{"formula": "CaCu3O12Ti4", "sg": "Im-3, cubic", "case": "bands: r2scan", "xc": "r2SCAN meta-GGA", "width W of the frontier d bands [eV]": 0.85, "strongest hopping in the frontier d bands [eV]": 0.052, "spread of the frontier d orbitals' levels [eV]": 0.00}